First-principles data

compound	case	method	remark	BE(F 1s) relative to E_vac of the surface prior to adsorption (single-line experimental calibration) [eV]
aminated (001)-oriented monoclinic HfO2 with surface densities of 3.8 nm⁻² for bridging NH2 and 3.8 nm⁻² for bridging OH	F atom (in C4F5; bonded to C; F-C 1.33 Å; one of 4 alike) of reacted hexafluorobutadiene (split into C4F5 (on O) and F (on Hf)), coverage = 0.95/nm2	HSE06 ΔSCF on r²SCAN+rVV10 geometries	its lab check passed, but had no case like this; the surface is metastable, as it has a lower form; other products may be lower	692.42